Calculated properties

A two-dimensional crystal of NbMoS₄ (space group Cm) (2 layers thick) was studied in vdW-DF-C09, where its work function equals 6.2 eV.